DFT results

HLE16 run on Rb2AgCoCl6 [Fm-3m] finished: theoretical max. energy gap near E_F = 0.626 eV, theoretical highest occupied to lowest unoccupied eigenvalue gap = 0.626 eV
WC run on beta-Mn-type Mo3Al2C, Tl_Al defect, 1/8 substitution (remark: doubtful: it includes the strain energy of another functional's geometry) finished: substitutional energy = 1.82 eV
DFT-HSE06 run on Ir2Rh [P4/mmm] finished: theoretical E_g = 0.00 eV
DFT (LDA) run on InGa5Al2P8 [Pm], P_i (q = 0) defect, 32-site supercell, all Δμ = 0 relative to the elemental phases (remark: doubtful: it includes the strain energy of another functional's geometry) finished: E_form = 3.11 eV
DFT-PBEsol run on Co5Ni3 [I-4m2] finished: unit cell dimension a = 3.479 Å, lattice constant c = 13.75 Å
DFT (LDA) run on Sr2Ag2In [C2/c], (010) surface, 12.2 Å film finished: surface energy σ = 1.03 J m-2
PBEsol+SOC run on CrCoNiPt [Pmmm] (remark: doubtful) finished: total magnetic moment per atom = 0.55 Bohr magnetons per atom
DFT-r2SCAN run on RhCo [P3m1], Ag_Rh defect (site 5 of 7), 4.76% Ag-doped finished: electronic DOS in a window of about ±0.4 eV centered on the Fermi energy = 1.041 states/eV per atom, degree of spin polarisation around E_F = -29.02 %, total spin magnetic moment of the cell = 49.07 Bohr magnetons, highest spin moment of any atom = 2.167 Bohr magnetons
DFT-HSE06 run on Mg3CuAl3Ge2 [P-62m] finished: electronic DOS in a window of about ±0.2 eV centered on the Fermi energy = 0.272 states/eV per atom
RS-DDH run on Li2ScSbS4 [P2/m] finished: theoretical E_g = 1.74 eV
rVV10 run on HgTeSe2 [C2/m] finished: B_0 = 32 GPa
DFT-HSE06 run on GaAl2P2Sb [I-4m2], Zn_Al defect, 1/10 substitution finished: theoretical highest occupied to lowest unoccupied eigenvalue gap = 0.000 eV
HISS+SOC run on RuSeTe [P21/c], (001) surface, 12.3 Å film (remark: doubtful: it includes the strain energy of another functional's geometry) finished: surface energy σ = 0.88 J m-2
DFT-HSE06 run on Fe5Pt(11-20) [R-3m], slab thickness = 5.8 Å (remark: not the ground state) finished: work function = 4.10 eV
DFT-PBEsol run on Zr5Ga4 [P63/mcm], Hf_Zr defect (14-fold site), 1/20 substitution finished: electronic DOS in a window of about ±0.4 eV centered on the Fermi energy = 0.890 states/eV per atom
DFT-PBEsol run on PdRhSe3 [R-3] finished: B_0 = 118 GPa